transition-state theory on optB88-vdW//r2SCAN+rVV10 run on clean (100) surface of copper, bis(ethylcyclopentadienyl)ruthenium adsorbed, supercell area 1.01 nm², p_gas = 10 Pa (remark: not checked against measurements; crowded by its periodic images) finished: log10(θ) at adsorption-desorption equilibrium for the intact molecule, 250 °C, reactions ignored = -3.6
transition-state theory on r2SCAN+rVV10 run on bare TaN(100) (cubic, distorted), reaction Ta(NMe2)5 → Ta(NMe2)4* + NMe2* (Ta(NMe2)5 = pentakis(dimethylamido)tantalum) at a full inhibitor layer of acetic acid (bound by AcOH → C2H3O2* + ½ H2; 5.2 per nm²), supercell area 1.54 nm², p_gas = 10 Pa (remark: not checked against measurements; from a constrained structure, not a true saddle; its electronic state is in doubt; the ideal slab's distortion is peculiar to this cell; with estimated vibrations) finished: log10(ν / s⁻¹) of the reaction out of the adsorbed state at 250 °C = 10.2, log10 of the forward rate constant from the adsorbed state (s⁻¹) at 250 °C = -31.0
transition-state theory on optB88-vdW//r2SCAN+rVV10 run on dimerized (100) face of Si0.5Ge0.5 (2×1 reconstruction, every dimer atom singly H-terminated), reaction Si-H* + MoF6 → Si-F* + MoHF5, supercell area 1.22 nm², p_gas = 10 Pa (remark: r2SCAN+rVV10 missed its lab check on sticking probabilities; an electron probably moves on adsorption; one random arrangement of the alloy; the path was followed in a higher electronic state) finished: log10(r_net / s⁻¹) per site at 150 °C, competing reactions neglected = -3.2, log10(r_net / s⁻¹) per site at 250 °C, competing reactions neglected = -2.5, log10(r_net / s⁻¹) per site at 350 °C, competing reactions neglected = -2.1, log10(r_net / s⁻¹) per site at 450 °C, competing reactions neglected = -1.7
rev-vdW-DF2//r2SCAN+rVV10 run on pristine TiN(100), RuO4 adsorbed on a full inhibitor layer of 2,2,6,6-tetramethyl-3,5-heptanedione (enol) (bound by Hthd → C11H19O2* + ½ H2; 1.7 per nm²), 1.78 nm² periodic slab model (remark: not checked against measurements; its electronic state is in doubt) finished: adsorption energy for molecular (undissociated) adsorption, negative if favourable = -5.60 eV